1. Mo1 S3 Se1 Ta1 in Cm, Cl_S (site 1 of 3), 1 in 18: PET-MAD-S 1.6 (machine-learned potential) (remark: doubtful: it includes the strain energy of another functional's geometry) energy of substitution -0.41 eV
2. MgZr4Se8 in C2/m, Te substituting for Se (site 1 of 3), 1 in 16: PET-OMAD-S (machine-learned potential) energy of substitution 0.81 eV
3. Cu1 O3 Sr2 in Immm, Se_O (next to 2 Cu), 1 in 15: DFT-r2SCAN energy of substitution 3.96 eV
4. Al4 Pt1 Ru3 in Pmmm, Cd_Al (next to 6 Al and 8 Ru), 1 in 16: DFT-HSE06 energy of substitution 3.33 eV
5. As5 Ga2 In4 P1 in C2, Ti_In (next to 3 As and 1 P), 1 in 12: SevenNet-0 (machine-learned potential) energy of substitution -0.69 eV
6. S3 Ti1 V1 in P21/m, P_S (4-fold site), 1 in 18: DFT-HSE06 (remark: doubtful: it includes the strain energy of another functional's geometry) energy of substitution 1.25 eV
7. Nb1 Sn5 in Pmma, vanadium incorporated on the niobium sublattice, 1 in 4: r2SCAN+SOC (remark: doubtful: it includes the strain energy of another functional's geometry) energy of substitution 0.55 eV
8. Ca1 Pd12 Sn3 in P4/mmm, Pb_Sn (site 2 of 2), 1 in 6: DFT-HSE06 energy of substitution 0.78 eV